Simulation summary

[PBE] PdIn₂Cu₃Sn₂ in #6: formation enthalpy = -0.03 eV per atom
[PET-MAD-S 1.6 (machine-learned potential)] NaAgCl₂ in #123: formation enthalpy = -1.38 eV per atom